Simulation summary

At the DFT (r2SCAN) level, tungsten on the Al sublattice at the Σ5 (210)[001] symmetric tilt grain boundary in L1₂-ordered Al3Sc (GB solute coverage = 2.68 atoms nm⁻²) shows a shortest W-Al distance of 2.70 Å, a shortest W-Sc distance of 2.92 Å and an expansion normal to the boundary, relative to the clean one of 0.00 Å.